Q: What does HSE06 on r2SCAN+rVV10 geometries give for tetragonal (P42/nmc) ZrO2 with In on 6.25% of the cation sites and compensating vacancies on 1.56% of the O sites (clamped to the polar phase's (111) plane at -2% biaxial strain, in its own lowest orientation, one quasi-random Zr30In2O63 cell) (remark: not checked against measurements)?
A: The calculated bandgap energy (counting any defect levels) is 5.3 eV.

Q: What does DFT (LDA) give for Ruddlesden-Popper-type Sr$_{2}$ZrO$_{4}$ ((001) film at -2% biaxial strain, space group Pbca) (remark: not checked against measurements)?
A: The calculated bandgap energy is 3.8 eV.

Task: estimate the HSE06 on r2SCAN+rVV10 geometries result for monoclinic (P21/c) HfO2 with Al on 6.25% of the cation sites and compensating vacancies on 1.56% of the O sites (clamped to the polar phase's (111) plane at -1% biaxial strain, in its own lowest orientation, one quasi-random Hf30Al2O63 cell) (remark: not checked against measurements; the monoclinic phase is strongly distorted).
Answer: calculated bandgap energy (counting any defect levels) 6.0 eV

Task: estimate the HSE06 on r2SCAN+rVV10 geometries result for t-ZrO$_{2}$:Sr (P42/nmc) with 3.12% Sr on the cation sublattice and 1.56% charge-compensating V_O on the O sublattice (clamped to the polar phase's (111) plane at 0% biaxial strain, in its own lowest orientation, one quasi-random Zr31SrO63 cell) (remark: not checked against measurements).
Answer: calculated bandgap energy (counting any defect levels) 5.5 eV

Task: estimate the DFT-PBEsol result for w-GaN:Sc with Sc at 8.33% of cation sites ((0001) film at +3% biaxial strain, one quasi-random Ga44Sc4N48 cell) (remark: the same calculation in HSE06 missed its lab check).
Answer: calculated bandgap energy (counting any defect levels) 1.7 eV

Task: estimate the r2SCAN+rVV10 result for Ca-substituted polar orthorhombic HfO$_{2}$ with Ca on 3.12% of cation sites and 1.56% of the O sites vacant to compensate it ((001) film at -2% biaxial strain, one quasi-random Hf31CaO63 cell) (remark: not checked against measurements).
Answer: calculated bandgap energy (counting any defect levels) 4.1 eV

Task: estimate the HSE06 on r2SCAN+rVV10 geometries result for Sc-substituted polar orthorhombic Hf$_{0.5}$Zr$_{0.5}$O$_{2}$ with Sc on 6.25% of cation sites and 1.56% of the O sites vacant to compensate it ((111) film at +3% biaxial strain, one quasi-random Hf15Zr15Sc2O63 cell, uniform polarization reversal with the polar and spacer layers swapping roles) (remark: the band's highest image may be no saddle).
Answer: calculated bandgap energy (at the transition state) 5.2 eV

Q: What does HSE06 on r2SCAN+rVV10 geometries give for tin-doped Hf$_{0.5}$Zr$_{0.5}$O$_{2}$ in the polar Pca2_1 phase, Sn on 6.25% of cation sites ((001) film at -2% biaxial strain, one quasi-random Hf15Zr15Sn2O64 cell) (remark: not checked against measurements)?
A: The calculated bandgap energy (counting any defect levels) is 5.5 eV.

Task: estimate the DFT-PBEsol result for Mg/Hf co-substituted GaN in the layered hexagonal phase, kept flat, with cation-site fractions of 12.5% and 12.5%, respectively (stress-free, one quasi-random Ga36Mg6Hf6N48 cell) (remark: the same calculation in HSE06 missed its lab check).
Answer: calculated bandgap energy (counting any defect levels) 1.3 eV

Task: estimate the HSE06 on r2SCAN+rVV10 geometries result for m-phase ZrO$_{2}$ (P21/c), uncompensated V_O site fraction 3.12% (clamped to the polar phase's (111) plane at 0% biaxial strain, in its own lowest orientation, Zr32O62 cell) (remark: not checked against measurements; the monoclinic phase is strongly distorted).
Answer: calculated bandgap energy (counting any defect levels) 1.8 eV

Q: What does HSE06 on r2SCAN+rVV10 geometries give for w-Al$_{0.83}$Sc$_{0.17}$N:Y with Y at 8.33% of cation sites (stress-free, one quasi-random Al36Sc8Y4N48 cell) (remark: this method missed its lab check)?
A: The calculated bandgap energy (counting any defect levels) is 4.7 eV.

Task: estimate the HSE06 on r2SCAN+rVV10 geometries result for w-Ga$_{0.75}$Sc$_{0.25}$N:B with B at 12.5% of cation sites (stress-free, one quasi-random Ga30Sc12B6N48 cell) (remark: this method missed its lab check).
Answer: calculated bandgap energy (counting any defect levels) 3.1 eV